Simulation summary

## C [Fmmm], sheet, 2 layers
DFT-LDA results
remark: doubtful: it includes the strain energy of another functional's geometry
cleavage energy Ecl: 0.14 J m-2

## MoW2O9 [Cmmm]
r2SCAN+rVV10 results
cell volume per atom: 14.8 Å³/atom

## GdCoNi4 [Cmmm, no. 65]
DFT (PBEsol) results
cell volume per atom: 13.2 Å³/atom

## Cd4Se2STe [Pmm2]
Stillinger-Weber (force field) results
shear sound speed (polycrystalline): 2.284 km/s
θD^el: 247.8 K

## Mg4ZnO5 (100) [C2/m, no. 12], 17.2 Å thick film
MACE-MPA-0 (machine-learned potential) results
surface energy γ: 2.52 J m-2

## HfSnSi2O8 [I-4m2, no. 119], bismuth dopant on a silicon site (site 2 of 2), 1 out of 6
DFT (PBEsol) results
length of lattice vector a: 6.588 angstrom
unit-cell parameter c: 6.155 angstrom
avg. dopant–NN distance (4 neighbors): 2.049 angstrom
volumetric strain based on volume per atom: 3.751 %

## 1T-PtSe2 [P-3m1], As substituting for Se, 1 in 18
PBE+D3(BJ) results
length of lattice vector a: 3.772 angstrom
unit-cell parameter c: 4.801 angstrom
avg. dopant–NN distance (3 neighbors): 2.527 angstrom
volumetric strain based on volume per atom: -0.460 %

## Sr2AsH [P4/mmm, no. 123], biaxially strained by -1% in the ordered crystal's own (001) plane
DFT (PBE) results
mean density of states in a window of roughly ±0.4 eV centred on EF: 0.045 states/eV per atom

## Na2Se2S [Cmc2_1, no. 36]
vdW-DF-cx results
directionally averaged hole effective mass (harmonic mean): 0.399 m_e
mixing energy relative to Na2S3 and Na2Se3 in the Cmc21 structure: 34.19 meV/atom

## tetragonal YC2 [I4/mmm], neutral C vacancy, 24-atom cell, C-rich
rSCAN results
remark: doubtful: it includes the strain energy of another functional's geometry
E_f: 0.66 eV

## NiH, (001) film, about 9 Å thick, with Li for the outermost Ni
DFT (PBE) results
mean density of states in a window of roughly ±0.2 eV centred on EF: 0.318 states/eV per atom

## C15 HfV2, tungsten dopant on a vanadium site, 1 out of 16
DFT (r2SCAN) results
substitutional energy: -0.74 eV

## Zr3HfSe8 [Pmm2, no. 25]
HSE06@PBE results
computed band gap: 1.47 eV

## Ga8TeSe7 [P3m1, no. 156], neutral gallium monovacancy (site 1 of 8), pure-element reservoirs, 48-atom supercell
PBE+D3(BJ) results
E_f: 2.56 eV

## HfTiO4 [I4_1md, no. 109]
MACE-MPA-0+D3(BJ) (machine-learned potential) results
mixing energy relative to TiO2 and HfO2 in the P42/mnm structure: 24.68 meV/atom

## ZrSiC2 (11-20) [R3m, no. 160], 8.2 Å thick film
DFT (PBEsol) results
electron affinity (EA): 2.99 eV